Computed values

Compound & Space group & Functional & Calculated E$_g$ [eV] \\
\hline
K$_2$Mo$_2$O$_7$ & P$\bar{1}$, no. 2 & HSE06 & 4.87 \\
Pt$_3$P$_2$S$_8$ & P$\bar{3}$m1, no. 164 & HSE06 & 2.87 \\
Ag$_2$CdGeTeSe$_3$ & P1, no. 1 & HSE06 & 1.18 \\
RhAsSe & P213 & r²SCANh & 1.57 \\
Y2Pd5Cu5 & Pmmm & r²SCAN & 0.00 \\
In$_4$GeTe$_4$ & I$\bar{4}$, no. 82 & HSE06 & 1.30 \\
ZnH6C5O4 & P2/c & HSE06 & 6.76 \\
SrBi$_2$Te$_4$ & Pnma, no. 62 & HSE06 & 1.33 \\
wadeite-type Rb$_2$TiSi$_3$O$_9$ & - & HSE06 & 5.10 \\
ZnBeGe2N4 & I-4 & G0W0 with spin-orbit coupling & 4.13 \\
BiSc6S4 & Cmcm & r²SCAN+rVV10 & 0.00 \\
orthorhombic Sr$_2$Ge & Pnma, no. 62 & HSE06 & 0.80 \\
LiTaO$_2$ & P6$_3$/mmc, no. 194 & HSE06 & 2.72 \\
Bi3Ga5O12 & Ia-3d & G0W0 with spin-orbit coupling & 4.21 \\
PbGe3Se4 & Pm & r²SCAN & 1.00 \\
In$_3$GaN$_4$ & P6$_3$mc, no. 186 & HSE06 & 1.10 \\